Calculated properties

- GaN (space group P63mc), (11-20) PSF, one half-crystal displaced by 1/2[1-101] relative to the other: HSE06 on r²SCAN geometries (remark: not checked against measurements) fault energy per unit area 998 mJ/m²